Simulation summary

hexagonal Fe3Pb2Ge (P-6m2, #187) was studied in r2SCAN (remark: doubtful: it includes the strain energy of another functional's geometry), where its energy of mixing from FeGe and FePb in the P6/mmm structure equals 28.34 meV/atom.